Q: What does MACE-MPA-0 (machine-learned potential) give for Ir₂Au₃ in #71?
A: The incompressibility is 185 GPa.

Experiment gives HfN (Fm-3m) a bulk modulus of 306 GPa (rock salt).
Task: estimate the PBE result for rock-salt hafnium mononitride in #225.
Answer: incompressibility 265 GPa

Q: What does MACE-MPA-0 (machine-learned potential) give for TaNbCN in #156?
A: The incompressibility is 288 GPa.

Task: estimate the PET-OMAD-S (machine-learned potential) result for AgPtCuAl in #123 (1/1 SL).
Answer: incompressibility 146 GPa

Q: What does MACE-MPA-0 (machine-learned potential) give for L10 NiPd (1/1 SL)?
A: The incompressibility is 175 GPa.

Q: What does PET-OMAD-S+D3(BJ) (machine-learned potential) give for ordered Al₀.₅Ga₀.₅P₀.₂₅As₀.₅Sb₀.₂₅ in #8 (2/2 SL)?
A: The incompressibility is 68 GPa.

Task: estimate the MACE-MPA-0+D3(BJ) (machine-learned potential) result for MoWSe2Te2 in P-6m2 (1 + 1 superlattice).
Answer: incompressibility 61 GPa

Q: What does PET-OMat-S (machine-learned potential) give for Mn₆AgZnCN in #99 (1/1 SL)?
A: The incompressibility is 89 GPa.